First-principles data

samarium chromite (SmCrO3) in Pnma, #62 / r2SCAN+U / formation energy from the elements: -3.20 eV atom⁻¹